Calculated properties

| crystal | symmetry | theory | Ga quadrupolar coupling constant C_Q (absolute value) [MHz] | max. NQR freq. (Ga) [MHz] | oxygen electric field gradient (V_zz) [×10²¹ V/m²] | quadrupole asymmetry parameter for oxygen | O quadrupolar coupling constant C_Q (absolute value) [MHz] | max. NQR freq. (O) [MHz] |
|---|---|---|---|---|---|---|---|---|
| orthorhombic NaGaOSe | Pmc21, No. 26 | DFT-r2SCAN | 24.3 | 12.3 | 8.63 | 0.66 | 5.34 | 1.50 |